{"formula": "AgP2 (silver diphosphide)", "sg": "P2_1/c, monoclinic", "case": "(10-1)-oriented surface, Ag-terminated, with P beneath, from the bulk band edges", "xc": "r2SCAN", "EA [eV]": 3.89}